DFT results

Formula, Symmetry, System, Method, Closest He-O contact [Å], Closest He-Ir contact [Å], Shortest distance from He to any O site of the undistorted host lattice [Å]
tetragonal iridium(IV) oxide, "P4_2/mnm, no. 136", "He_{i}, ground-state configuration, He adjacent to 6 O and 2 Ir", r2SCAN, 1.92, 2.31, 1.64